Simulation summary

crystal & symmetry & system & method & result \\
\hline
VOF3 & P21/c & neutral F vacancy, site 4e at 0.41 0.61 0.81, F-rich & r2SCAN+rVV10 & unrelaxed formation energy 4.23 eV; change of net moment 1 μB \\
Ga3AlP4 & P-43m, no. 215 & neutral P vacancy, P-rich chemical potentials & DFT (r2SCAN) & unrelaxed formation energy 4.42 eV; change of net moment 1 μB \\
Y3Ni13B2 & P6/mmm & neutral B vacancy, B-rich & DFT (r2SCAN) & unrelaxed formation energy 1.65 eV; change of net moment 0.0 μB \\
SrPt4P6 & C2/c, no. 15 & neutral P vacancy, at (0.11, 0.48, 0.69), Wyckoff 8f, μ_P at the P-rich limit & DFT (r2SCAN) & unrelaxed formation energy 4.36 eV; change of net moment 1 μB \\
Sr3Sn2O7 & Cmcm, no. 63 & neutral Sr vacancy, at (0.19, 0.24, 0.25), Wyckoff 8g, in the Sr-rich regime & DFT (r2SCAN) & unrelaxed formation energy 10.41 eV; change of net moment 2 μB \\
Ta3B2 & P4/mbm, no. 127 & neutral Ta vacancy, Wyckoff 2a, (x, y, z) = (0, 0, 0), Ta-rich chemical potentials & DFT (r2SCAN) & unrelaxed formation energy 3.85 eV; change of net moment 0.0 μB \\
Gd2SiO5 & C2/c & neutral Si vacancy, Si-rich & DFT (r2SCAN) & unrelaxed formation energy 15.78 eV; change of net moment 2 μB \\
Cd2GeP4 & Pnma & neutral P vacancy, site 4c at 0.1 0.25 0.96, P-rich & DFT (r2SCAN) & unrelaxed formation energy 2.39 eV; change of net moment 1 μB \\
Fe4Ge & I4/m, no. 87 & neutral Fe vacancy, Fe-rich chemical potentials & DFT (r2SCAN) & unrelaxed formation energy 1.48 eV; change of net moment -1.9 μB \\
MgHgSe2 & P3m1, no. 156 & neutral Se vacancy, Wyckoff 1a, (x, y, z) = (0, 0, 0.63), Se-rich chemical potentials & r2SCAN+rVV10 & unrelaxed formation energy 2.76 eV; change of net moment 0.0 μB \\
D023-ZrGa3 & I4/mmm & neutral Ga vacancy, site 4e at 0 0 0.38, Ga-rich & DFT (r2SCAN) & unrelaxed formation energy 1.07 eV; change of net moment 0.0 μB \\
Ba2MgP2 & Cmc21 & neutral P vacancy, site 4a at 0 0.45 0.81, P-rich & r2SCAN+rVV10 & unrelaxed formation energy 3.92 eV \\